DFT results

Task: estimate the r2SCAN result for ZnO (zinc(II) oxide) (space group P63mc) (WZ phase, relaxed [2-1-10] tensile test, constant P = −2 GPa, σ and ε referenced to the hydrostatic state).
Answer: ε_trans along [0001] at ε_axial = +1% -0.3 %, ε_trans along [0001] at ε_axial = +2.5% -0.7 %, ε_trans along [0001] at ε_axial = +5% -1.4 %, ε_trans along [0001] at ε_axial = +7.5% -2.3 %, ε_trans along [0001] at ε_axial = +10% -3.2 % and ε_trans along [0001] at ε_axial = +12.5% -4.0 %